crystal; case; method; remark; result
a-MoO3 with 4.1 OH/nm² (Mo native oxide model); "reaction [C4H9S]* + MoCl5 → Cl* + [C4H9S]MoCl4 at a full inhibitor layer of butanethiol (bound by BuSH + OH* → C4H9S* + H2O; 4.1 per nm²), less one molecule per cell,, surface cell area 1.46 nm²"; r2SCAN+rVV10; one patch of a glass that a learned potential made; "Bader partial charge on the reacting S atom in the transition-state structure -0.43 e; Bader partial charge on the reacting Cl atom in the transition-state structure -0.58 e"
clean molybdenum (110) surface; "reaction EtSH → SEt* + H* (by S-H scission; EtSH = ethanethiol), surface cell area 1.12 nm²"; r2SCAN+rVV10; -; "Bader partial charge on the reacting S atom in the transition-state structure -0.37 e; Bader partial charge on the reacting H atom in the transition-state structure -0.06 e"
bare Ru(0001); "reaction [S]* + Ru(tmm)(CO)3 → [S]Ru(tmm)(CO)2* + CO (Ru(tmm)(CO)3 = tricarbonyl(trimethylenemethane)ruthenium) at a full inhibitor layer of benzenethiol (bound by PhSH → C6H5* + S* + ½ H2; 1.9 per nm²), 1.57 nm² cell"; r2SCAN+rVV10; an unconfirmed saddle; "Bader partial charge on the reacting S atom in the transition-state structure -0.57 e; Bader partial charge on the reacting Ru atom in the transition-state structure 0.85 e; Bader partial charge on the reacting C atom in the transition-state structure 1.11 e"
bare Cu(111); "reaction EtSH → SEt* + H* (by S-H scission; EtSH = ethanethiol), 0.88 nm² cell"; r2SCAN+rVV10; -; "Bader partial charge on the reacting S atom in the transition-state structure -0.26 e; Bader partial charge on the reacting H atom in the transition-state structure -0.05 e"